DFT results

monoclinic hafnia, Na dopant on a Hf site (Na_{Hf}), charge -2, spin 1/2, about C1 symmetry, nucleus: Hf with 7 O at 1.94 to 2.28 Å, 2.1 Å from the atom with the most spin | r²SCAN on HSE06 geometries (remark: this charge is never the stable one) | atomic spin population (Voronoi partitioning): -0.011 electrons
silicon (Si), N on a lattice site next to Pt on a lattice site (N_{Si}–Pt_{Si}), charge 0, spin 1/2, about C1 symmetry, nucleus: Si with 1 Pt at 2.34 Å and 3 Si at 2.35 to 2.40 Å, 2.34 Å from the atom with the most spin | r²SCAN on HSE06 geometries (remark: this charge is never the stable one) | atomic spin population (Voronoi partitioning): 0.071 electrons
4H-SiC (P63mc), Ga on Si's site, 4H polytype, charge 0, spin 1/2, on the hexagonal site of Si, about C1 symmetry, nucleus: C with 3 Si at 1.85 to 1.87 Å and 1 Ga at 2.06 Å, with the most spin | r²SCAN on HSE06 geometries | atomic spin population (Voronoi partitioning): 0.149 electrons